{"formula": "ZrSiO4 glass", "case": "one H2O molecule, at rest in the lowest-energy site of one cell, centered 1.96 Å from the nearest atom of the pristine glass, shortest contact H–O 1.60 Å", "xc": "r2SCAN+rVV10", "remark": "a learned potential made the glass; bonds of the glass change; for the intact gas, which may also react with the glass", "Bader charge of the molecule [e]": 0.00, "longest bond length in the molecule [Å]": 1.007, "largest displacement of an atom of the glass [Å]": 0.87, "strain energy of the glass [eV]": 0.61}
{"formula": "GeSe glass", "case": "one H2 molecule, at rest in the lowest-energy site of one cell, centered 2.91 Å from the nearest atom of the pristine glass, shortest contact H–Se 2.75 Å", "xc": "r2SCAN+rVV10", "remark": "a learned potential made the glass", "Bader charge of the molecule [e]": -0.03, "bond length in the molecule [Å]": 0.749, "largest displacement of an atom of the glass [Å]": 0.28, "strain energy of the glass [eV]": 0.03}